Compound; Space group; Case; Method; Remark; Defect formation energy [eV]
Mg2RhAl4Ge2; C2/m; neutral Ge vacancy (VGe), 36-atom supercell, referenced to the pure elements; DFT (r2SCAN); -; 1.84
In3GaAl2As6; Cm; neutral Al antisite on the In site (AlIn) (site 1 of 3), 36-atom supercell, referenced to the pure elements; hybrid DFT (HSE06); doubtful: it includes the strain energy of another functional's geometry; -0.58
ThTa2O7; P-1; neutral O vacancy (VO) (site 7 of 7), 40-atom supercell, referenced to the pure elements; BEEF-vdW; doubtful: it includes the strain energy of another functional's geometry; 5.10
Sc3ZrSb2; P-4m2; neutral Sb antisite on the Sc site (SbSc) (5-fold site), 24-atom supercell, referenced to the pure elements; MACE-MPA-0 (machine-learned potential); -; 2.11
CrMn2InN; Cmmm; neutral Mn antisite on the N site (MnN), 30-atom supercell, referenced to the pure elements; SevenNet-0 (machine-learned potential); -; 2.70
TiAg2Al9; P4/mmm; neutral Al vacancy (VAl) (site 1 of 4), 48-atom supercell, referenced to the pure elements; PET-OMAD-S (machine-learned potential); -; 0.93
Sn3Ge3Se5Te; P3m1; neutral Ge antisite on the Sn site (GeSn) (site 2 of 3), 36-atom supercell, referenced to the pure elements; MACE-MPA-0 (machine-learned potential); -; 0.42
ordered Cd0.625Zn0.375S0.875Te0.125; Cm; neutral O interstitial (O_i), 32-atom supercell, referenced to the pure elements; DFT (r2SCAN); -; -0.32
ordered WS0.5Se1.5; Pmm2; neutral S vacancy (VS), 24-atom supercell, referenced to the pure elements; PET-OMat-S+D3(BJ) (machine-learned potential); -; 3.81
Na2MgAlF7 weberite; -; neutral F vacancy (VF) (next to 1 Al and 1 Mg), 44-atom supercell, referenced to the pure elements; DFT-PBEsol; -; 6.59
HfZr2NbTe8; P-1; neutral Te vacancy (VTe) (site 2 of 4), 24-atom supercell, referenced to the pure elements; DFT (r2SCAN); doubtful: it includes the strain energy of another functional's geometry; 2.66
B6P2AsSb3; P3m1; neutral Sb vacancy (VSb) (site 2 of 3), 48-atom supercell, referenced to the pure elements; DFT (LDA); doubtful: it includes the strain energy of another functional's geometry; 4.72